InZr<sub>3</sub>C<sub>2</sub> in P6<sub>3</sub>/mmc was studied in GGA-PBEsol, where its DOS within ~0.4 eV of E<sub>F</sub> equals 0.290 states/eV per atom.
Within r²SCAN, PtIrGeSi in Pm is found to have an avg. NN distance at the Ir site (10 neighbors) of 2.672 Å.
LaNi<sub>2</sub>C<sub>4</sub> in I4<sub>1</sub>/amd (at the lattice parameters of LaNi<sub>2</sub>O<sub>4</sub>) was studied in r²SCAN, where its DOS within ~0.4 eV of E<sub>F</sub> equals 0.220 states/eV per atom.
CuAuBiSn<sub>2</sub> in P3m1 was studied in HISS (remark: without LO-TO splitting), where its highest optical phonon frequency at Γ equals 177 cm^-1.
Within LDA, HfSi<sub>5</sub>N<sub>8</sub> in I-4 is found to have a calculated minimum vertical band gap of 3.453 eV.
Within HSE, Sn<sub>2</sub>VMo<sub>2</sub>Se<sub>10</sub> in P-3m1 (at the lattice parameters of Sn<sub>2</sub>VMo<sub>2</sub>S<sub>10</sub>) is found to have a calculated band gap of 0.00 eV.
Y<sub>6</sub>AsP<sub>4</sub>Bi in C2/m (ε_[001] = +1.6%, uniaxial) was studied in LDA, where its DOS within ~0.4 eV of E<sub>F</sub> equals 0.159 states/eV per atom.
Experiment gives SnO2 (P42/mnm) an electron mass of 0.3 m_e (density-of-states). Within r²SCAN, α-PbO2-type SnO<sub>2</sub> is found to have an electron effective mass m* of 0.21 m0.